{"formula": "AgAuPdSn intermetallic", "sg": "F-43m", "case": "(110) surface, d_slab = 13.8 Å", "xc": "BEEF-vdW", "N(E) within ~0.2 eV of EF [states/eV per atom]": 0.361}